RuAl(110) bearing 6.0 Cl per nm² on the terrace, etch step *RuCl + *Cl → RuCl2(g) (the Ru is an adatom, and takes Cl from the terrace), 1.00 nm² slab cell / rev-vdW-DF2//r²SCAN+rVV10 (remark: not checked against measurements; its electronic state is in doubt; r2SCAN+rVV10's magnetism here may be an artefact) / reaction energy to the adsorbed products, before desorption: 0.11 eV / energy of reaction forming the adsorbed product, lowest-energy structure found: 0.11 eV
MgO (Fm3̄m), Li_{Mg}-V_{Mg} associate, charge 0, spin 1/2, about C2v symmetry, nucleus: O with 5 Mg at 2.00 to 2.06 Å, 3.07 Å from the atom with the most spin, mean of 2 alike / r²SCAN on HSE06 geometries / ¹⁷O C_Q: 0.75 MHz / Voronoi atomic spin population ρ: 0.027 electrons
α-cristobalite SiO₂(101) with a single-silanol density of 4.9 nm⁻², reaction Ga-O-H* + Ti(OMe)4 → Ga-O-Ti(OMe)3* + MeOH (next cycle's ligand exchange; following O-H* + GaMe3 → O-GaMe2* + CH4 and then O-GaMe2* + H2O → O-GaMe(OH)* + CH4 and then O-GaMe(OH)* + H2O → O-Ga(OH)2* + CH4; the grafted Ga is bonded to one O and one OH of the surface), A_cell = 1.63 nm² / RPBE//r²SCAN+rVV10 (remark: not checked against measurements; the reference surface relaxed to a lower form; the starting fragment isn't quite the equation's) / ΔE_rxn (separated reactants → separated products): 0.32 eV / reaction energy ΔE at the best site sampled, with reactants and products at infinite separation: 0.25 eV / ΔE (separated reactants → adsorbed products, before desorption): 0.18 eV / E_des of the gas-phase product: 0.14 eV
surface-hydroxylated α-Al₂O₃(0001) with bridge-bonded OH at an areal density of 15.3 nm⁻², band of the antisymmetric C-H stretch of CH3 bonded to N (the lower in wavenumber of 2 such; 2 modes per cell) at the reacting site before the step O-H* + O-SiMe2(NMe2)* → (O)2SiMe2* + HNMe2 (earlier: SiMe2(NMe2)2 binds at O-H and loses NMe2 as HNMe2), 1.4 nm² per periodic cell / r²SCAN+rVV10 (remark: such values missed their lab check in r2SCAN+rVV10) / intensity-weighted mean harmonic frequency: 2987 cm⁻¹ / anharmonic frequency (Morse estimate): 2852 cm⁻¹ / harmonic band position after H → D exchange: 2211 cm⁻¹
4H-SiC, Ga_{Si}-Oᵢ associate, 4H polytype, charge 0, Cs symmetry, local vibrational mode: the 2nd highest of 2, mostly of atoms other than the defect's O / PBEsol at r²SCAN's lattice / harmonic vibrational wavenumber: 990 cm⁻¹
Os (P6₃/mmc), vacancy-assisted Ga migration, substitutional on the Os site, paired with V_Os / RPBE on r²SCAN geometries (remark: not checked against measurements) / migration energy in the (001) plane: 2.90 eV / upper limit on the migration energy for diffusion in all three dimensions: 2.98 eV / highest transition-state energy among the impurity hops, referenced to the ground-state impurity–vacancy complex: 0.53 eV / solute–vacancy binding enthalpy at 0 K (positive when the pair is bound): 0.53 eV
hydroxylated m-HfO₂(1̄11) with terminal and bridging OH coverages of 2.3 and 2.3 nm⁻², Cl atom (bonded to W; accepting an H bond from O; one of 2 alike) of intact adsorbed WCl6, surface concentration Γ = 0.76 nm⁻² / r²SCAN ΔSCF on r²SCAN+rVV10 geometries (remark: its lab check passed, but had no case like this; at best metastable, as a reacted form is lower; a bond of the surface opens; less sure, as electrons probably drifted into a level that the hole pulls down) / E_B(Cl 2p3/2) (adsorbate-free surface E_vac = 0, calibrated to one experimental line): 204.14 eV
solid Zn2(C7H21N2SSi2)2(Me)2 (C7H21N2SSi2 has SMILES C[S+]([N-][Si](C)(C)C)[N-][Si](C)(C)C), P21/c molecular crystal with 4 formula units in the primitive unit cell / rev-vdW-DF2 / density: 1.290 g/cm³ / unique-axis lattice constant: 9.427 Å